First-principles data

| Formula | Symmetry | System | Functional | Electronic DOS in a window of about ±0.4 eV centered on the Fermi energy [states/eV per atom] |
|---|---|---|---|---|
| Co5Al6 | Immm, orthorhombic | uniaxial strain ε = +0.8% along [100] | r²SCAN-L | 0.437 |
| PtPd2Cu9 | P4/mmm, tetragonal | uniaxial strain ε = -3% along [100] | r²SCAN-L | 0.402 |
| Ta2WVS8 | Imm2, orthorhombic | under 1 GPa pressure | r²SCAN+D3(BJ) | 0.515 |
| BaSr2CaMg4Co4Sn8 | I4/mmm | on the lattice of BaSr2CaMg4Co4Ga8 | r²SCAN | 0.430 |